First-principles data

## rhombohedral HfTa₃C₄ [R3̄m, No. 166], spin-orbit: if heavy
the Boltzmann equation for a metal (r²SCAN, scaled by Ziman's formula, with PBEsol's spin-orbit correction) results
electrical resistivity due to phonon scattering at 77 K in the Ziman approximation, using r2SCAN with any correction for spin-orbit interaction: 4.12 uOhm cm

## Ta5Mo3 [P4/mmm]
the Boltzmann equation for a metal (r²SCAN, scaled by Ziman's formula, with PBEsol's spin-orbit correction) results
electrical resistivity due to phonon scattering at 77 K in the Ziman approximation, using r2SCAN with any correction for spin-orbit interaction: 1.90 uOhm cm

## tetragonal Hf₂Ag [I4/mmm, No. 139]
the Boltzmann equation for a metal (r²SCAN, scaled by Ziman's formula, with PBEsol's spin-orbit correction) results
electrical resistivity due to phonon scattering at 77 K in the Ziman approximation, using r2SCAN with any correction for spin-orbit interaction: 3.94 uOhm cm

## tetragonal Hf₄ZrC₄ [I4/m, No. 87]
the Boltzmann equation for a metal (r²SCAN, scaled by Ziman's formula, with PBEsol's spin-orbit correction) results
electrical resistivity due to phonon scattering at 77 K in the Ziman approximation, using r2SCAN with any correction for spin-orbit interaction: 2.20 uOhm cm

## Sc3Te2Se2 [C2/m]
the Boltzmann equation for a metal (r²SCAN, scaled by Ziman's formula, with PBEsol's spin-orbit correction) results
electrical resistivity due to phonon scattering at 77 K in the Ziman approximation, using r2SCAN with any correction for spin-orbit interaction: 6.02 uOhm cm

## orthorhombic Hf₂TiN [Immm, No. 71]
the Boltzmann equation for a metal (r²SCAN, scaled by Ziman's formula, with PBEsol's spin-orbit correction) results
electrical resistivity due to phonon scattering at 77 K in the Ziman approximation, using r2SCAN with any correction for spin-orbit interaction: 4.11 uOhm cm

## Y4HfN5 [C2/m], spin-orbit: if heavy
the Boltzmann equation for a metal (r²SCAN, scaled by Ziman's formula, with PBEsol's spin-orbit correction) results
electrical resistivity due to phonon scattering at 77 K in the Ziman approximation, using r2SCAN with any correction for spin-orbit interaction: 1.04 uOhm cm

## ZrTiTe4 [P2/m]
the Boltzmann equation for a metal (r²SCAN, scaled by Ziman's formula, with PBEsol's spin-orbit correction) results
electrical resistivity due to phonon scattering at 77 K in the Ziman approximation, using r2SCAN with any correction for spin-orbit interaction: 38.67 uOhm cm

## Hf6ON2 [P-31m], spin-orbit: if heavy
the Boltzmann equation for a metal (r²SCAN, scaled by Ziman's formula, with PBEsol's spin-orbit correction) results
electrical resistivity due to phonon scattering at 77 K in the Ziman approximation, using r2SCAN with any correction for spin-orbit interaction: 6.07 uOhm cm

## orthorhombic Th₂Cu₂Sn [Cmmm, No. 65]
the Boltzmann equation for a metal (r²SCAN, scaled by Ziman's formula, with PBEsol's spin-orbit correction) results
electrical resistivity due to phonon scattering at 77 K in the Ziman approximation, using r2SCAN with any correction for spin-orbit interaction: 11.48 uOhm cm

## Sc3Te4 [R3m]
the Boltzmann equation for a metal (r²SCAN, scaled by Ziman's formula, with PBEsol's spin-orbit correction) results
electrical resistivity due to phonon scattering at 77 K in the Ziman approximation, using r2SCAN with any correction for spin-orbit interaction: 20.96 uOhm cm

## hexagonal Hf₄Al₃ [P6/mmm, No. 191]
the Boltzmann equation for a metal (r²SCAN, scaled by Ziman's formula, with PBEsol's spin-orbit correction) results
electrical resistivity due to phonon scattering at 77 K in the Ziman approximation, using r2SCAN with any correction for spin-orbit interaction: 3.59 uOhm cm

## HfTa2AlC2 [P63/mmc]
the Boltzmann equation for a metal (r²SCAN, scaled by Ziman's formula, with PBEsol's spin-orbit correction) results
electrical resistivity due to phonon scattering at 77 K in the Ziman approximation, using r2SCAN with any correction for spin-orbit interaction: 2.41 uOhm cm

## tetragonal ScNiIrSi₃ [I4/mmm, No. 139]
the Boltzmann equation for a metal (r²SCAN, scaled by Ziman's formula, with PBEsol's spin-orbit correction) results
electrical resistivity due to phonon scattering at 77 K in the Ziman approximation, using r2SCAN with any correction for spin-orbit interaction: 7.15 uOhm cm

## monoclinic HfZr₂C₂ [C2/c, No. 15]
the Boltzmann equation for a metal (r²SCAN, scaled by Ziman's formula, with PBEsol's spin-orbit correction) results
electrical resistivity due to phonon scattering at 77 K in the Ziman approximation, using r2SCAN with any correction for spin-orbit interaction: 3.02 uOhm cm

## orthorhombic Hf₃AlO [Cmcm, No. 63]
the Boltzmann equation for a metal (r²SCAN, scaled by Ziman's formula, with PBEsol's spin-orbit correction) results
electrical resistivity due to phonon scattering at 77 K in the Ziman approximation, using r2SCAN with any correction for spin-orbit interaction: 7.00 uOhm cm